Simulation summary

According to PBE0-D3(BJ)/SMD//B3LYP-D4, the aqueous wet-etch step in which water breaks the Si-Br bond of the post-halogen-etch silicon model cluster SiH2(SiH3)-Br (microsolvated by 3 additional waters, in pure water, associative channel) (remark: this method missed its lab check; the change with temperature is unreliable; rough, as its top isn't a saddle) has a log10 of the Eyring rate per bond in s⁻¹ (80 °C, in pure water) of 8.1 and a log10 of the Eyring rate per bond in s⁻¹ (160 °C, in pure water) of 7.7.

At the LC-ωPBE-D3(BJ)/SMD//B3LYP-D4 level, the aqueous cleavage of the Si-N bond of Si(OH)2-NH in the ring Si(OH)2NH(SiH2NH) (a cluster model of silicon nitride) by acid hydrolysis with H3O⁺ (3 further explicit waters, etchant at 1 mol/L, associative path) (remark: this method missed its lab check; the change with temperature is unreliable; ωB97M-V's Si-N barriers are far below those from measured etch rates) shows a log10 of the Eyring rate per bond in s⁻¹ (80 °C, 1 mol/L of etchant) of 10.1 and a log10 of the Eyring rate per bond in s⁻¹ (160 °C, 1 mol/L of etchant) of 9.1.

At the LC-ωPBE-D3(BJ)/SMD//B3LYP-D4 level, the reaction of H3O⁺(aq) with the low-k SiOCH model cluster Si(OSiH3)(OH)2-CH3 that hydrolyzes the Si–C bond (dissociative reaction path, 1 M etchant, 3 added explicit waters) (remark: this method missed its lab check; the change with temperature is unreliable; probably too high, as the hydronium must stay beside the bond) shows a log10 of the Eyring rate per bond in s⁻¹ (80 °C, 1 mol/L of etchant) of -15.3 and a log10 of the Eyring rate per bond in s⁻¹ (160 °C, 1 mol/L of etchant) of -11.9.

At the ωB97M-V/C-PCM//B3LYP-D4 level, the aqueous cleavage of the Si-O bond of Si(OH)3-OSO2OH (a cluster model of SiO2 in sulfuric acid) by water (3 further explicit waters, in pure water, associative path) (remark: this method missed its lab check; the change with temperature is unreliable) shows a log10 of the Eyring rate per bond in s⁻¹ (80 °C, in pure water) of 7.7 and a log10 of the Eyring rate per bond in s⁻¹ (160 °C, in pure water) of 8.3.

According to LC-ωPBE-D3(BJ)/SMD//B3LYP-D4, the hydrolytic cleavage of the Ge–H bond in GeH3-H in liquid water (3 additional explicit water molecules, pure water, direct pathway without an adduct) (remark: this method missed its lab check; the change with temperature is unreliable; ωB97M-V's barriers for Ge and SiGe are far above those from measured etch rates) has a log10 of the Eyring rate per bond in s⁻¹ (80 °C, in pure water) of -16.1 and a log10 of the Eyring rate per bond in s⁻¹ (160 °C, in pure water) of -12.1.

According to ωB97M-V/C-PCM//B3LYP-D4, aqueous-phase scission of the silicon–oxygen bond in Si(OSiH3)F2-OSiH3 (a molecular model for SiO2) by the OH⁻ ion (1 M etchant, 3 more waters treated explicitly, associative channel) (remark: this method missed its lab check; the change with temperature is unreliable) has a log10 of the Eyring rate per bond in s⁻¹ (80 °C, 1 mol/L of etchant) of 3.4.

At the ωB97M-V/C-PCM//B3LYP-D4 level, the solution-phase Si-Si bond oxidation of Si(SiH3)(OH)2-SiH3 (Si cluster model, oxidizer: H2SO5, solvent: water) (3 additional explicit water molecules, 1 M preassociated etchant, single-step oxidation) (remark: this method missed its lab check; the change with temperature is unreliable; B3LYP-D4 and ωB97M-V disagree, so the saddle may be misplaced) shows a log10 of the Eyring rate per bond in s⁻¹ (80 °C, 1 mol/L of preassociated etchant) of -6.7 and a log10 of the Eyring rate per bond in s⁻¹ (130 °C, 1 mol/L of preassociated etchant) of -5.5.

According to ωB97M-V/C-PCM//B3LYP-D4, the aqueous cleavage of the B-O bond of B(OH)2-OPO(OH)2 (a cluster model of borophosphosilicate glass) by F⁻ (1 M etchant, 3 more waters treated explicitly, associative channel) (remark: this method missed its lab check; the change with temperature is unreliable) has a log10 of the Eyring rate per bond in s⁻¹ (80 °C, 1 mol/L of etchant) of 7.6.

According to LC-ωPBE-D3(BJ)/SMD//B3LYP-D4, the aqueous cleavage of the Sn-O bond of Sn(OH)3-OZn(OH)(H2O)2 (a cluster model of an oxide of In, Ga, Zn or Sn, such as IGZO or ITO) by HF2⁻ (3 further explicit waters, etchant at 1 mol/L, a path on which the metal first binds the new group) (remark: this method missed its lab check; the change with temperature is unreliable; the metal has fewer neighbors than in many solids, so may react far more easily than its film; the metal may hold too few waters; ωB97M-V's barriers on metals are below measured ones; forms with a further bridge, which can be much lower, were left out) has a log10 of the Eyring rate per bond in s⁻¹ (80 °C, 1 mol/L of etchant) of 3.1.

At the PBE0-D3(BJ)/SMD//B3LYP-D4 level, aqueous Si-O bond rupture in the Si(NH2)2(OH)-OSiH3 cluster model of Si oxynitride with HF and H3O⁺ as co-reactants (with 3 extra water molecules treated explicitly, 1 mol L⁻¹ preassembled etchant, via an associative pathway) (remark: this method missed its lab check; the change with temperature is unreliable; probably overstates the barrier, as another protonated group would leave first) shows a log10 of the Eyring rate per bond in s⁻¹ (80 °C, 1 mol/L of preassociated etchant) of 6.9.

At the ωB97M-V/C-PCM//B3LYP-D4 level, the oxidative attack of peracetic acid on the Si–Sn bond of SiF3–SnH3 (a cluster mimicking SiGeSn) in aqueous medium (stepwise oxidation mechanism, 3 additional explicit waters, etchant concentration 1 mol/L) (remark: this method missed its lab check; the change with temperature is unreliable) shows a log10 of the Eyring rate per bond in s⁻¹ (80 °C, 1 mol/L of etchant) of 2.8.

At the PBE0-D3(BJ)/SMD//B3LYP-D4 level, the aqueous cleavage of the Si-O bond of SiH-O at a corner of the cage Si4O6, whose other corners bear H (a cluster model of hydrogen silsesquioxane) by H3PO4 (1 M etchant, 3 more waters treated explicitly, associative channel) (remark: this method missed its lab check; the change with temperature is unreliable) shows a log10 of the Eyring rate per bond in s⁻¹ (80 °C, 1 mol/L of etchant) of 5.6 and a log10 of the Eyring rate per bond in s⁻¹ (160 °C, 1 mol/L of etchant) of 5.0.

At the PBE0-D3(BJ)/SMD//B3LYP-D4 level, the aqueous oxidation of the Si-As bond of Si(OH)3-AsH2 (a cluster model of arsenic-doped silicon) by H2O2 (stepwise oxidation mechanism, 3 additional explicit waters, etchant concentration 1 mol/L) (remark: this method missed its lab check; the change with temperature is unreliable) shows a log10 of the Eyring rate per bond in s⁻¹ (80 °C, 1 mol/L of etchant) of -1.1.

At the r²SCAN-D4/SMD//B3LYP-D4 level, the aqueous cleavage of the Nb-N bond of NbO(OH)2-NHNbO(OH)2 (a cluster model of the oxidised surface of a nitride of Nb) by acid hydrolysis with H3O⁺ (3 further explicit waters, etchant at 1 mol/L, hydrolysis) (remark: this method missed its lab check; the change with temperature is unreliable; rough, as its top isn't a saddle; the metal has fewer neighbors than in many solids, so may react far more easily than its film; the metal may hold too few waters; ωB97M-V's barriers on metals are below measured ones; forms with a further bridge, which can be much lower, were left out) shows a log10 of the Eyring rate per bond in s⁻¹ (80 °C, 1 mol/L of etchant) of 8.8 and a log10 of the Eyring rate per bond in s⁻¹ (160 °C, 1 mol/L of etchant) of 9.9.

According to LC-ωPBE-D3(BJ)/SMD//B3LYP-D4, the aqueous cleavage of the Ge-Si bond of Ge(SiH3)(OH)2-SiH3 (a cluster model of SiGe) by HF (3 further explicit waters, etchant at 1 mol/L, associative path) (remark: this method missed its lab check; the change with temperature is unreliable; ωB97M-V's barriers for Ge and SiGe are far above those from measured etch rates) has a log10 of the Eyring rate per bond in s⁻¹ (80 °C, 1 mol/L of etchant) of -12.7.

According to r²SCAN-D4/SMD//B3LYP-D4, the aqueous cleavage of the Si-Cl bond of SiH(SiH3)2-Cl (a cluster model of silicon after a halogen's etch) by F⁻ (3 further explicit waters, etchant at 1 mol/L, associative path) (remark: this method missed its lab check; the change with temperature is unreliable; rough, as its top isn't a saddle) has a log10 of the Eyring rate per bond in s⁻¹ (80 °C, 1 mol/L of etchant) of 6.7.